{"compound": "triclinic VWO4", "space_group": "P-1, No. 2", "method": "r2SCAN+U", "rate of change of the band gap with pressure [meV/GPa]": -7.0, "calculated slope of Eg versus the natural logarithm of volume [eV]": 1.53, "logarithmic volume derivative of the magnetic moment": 0.38, "bulk modulus (K) [GPa]": 219}